Computed values

| crystal | symmetry | functional | avg. distance from Na to its 2 NNs [Å] |
|---|---|---|---|
| orthorhombic Cs₂KNaOI₂ | Immm, No. 71 | r2SCAN meta-GGA | 2.422 |